tetragonal Ga5MnHf (P4/mmm)
functional: DFT-r2SCAN
volume dependence of the magnetic moment, ∂ln m/∂ln V: 1.61
K: 95.0 GPa

orthorhombic CoErSi (Pnma)
functional: DFT-r2SCAN
remark: 4f moments left out
volume dependence of the magnetic moment, ∂ln m/∂ln V: 3.97
K: 107 GPa